Simulation summary

Task: estimate the DFT (PBEsol) result for Li (Fm-3m).
Answer: bulk modulus K 14 GPa
Measurements on Li (Im-3m) find a bulk modulus of 11.6 GPa (300 K).

Q: What does DFT (PBEsol) give for zincblende boron monophosphide (-2.4% [111] uniaxial strain)?
A: The bulk modulus K is 182 GPa.
Measurements on unstrained BP (F-43m) find a bulk modulus of 173 GPa.

Q: What does PET-OMAD-S (machine-learned potential) give for akimotoite (magnesium metasilicate) (No. 148)?
A: The bulk modulus K is 197 GPa.
Experiment gives MgSiO3 (R-3) a bulk modulus of 212 GPa (ilmenite structure, 298 K, adiabatic).

Q: What does DFT-LDA give for bcc vanadium metal?
A: The bulk modulus K is 211 GPa.
As measured, it has a bulk modulus of 160 GPa (298 K).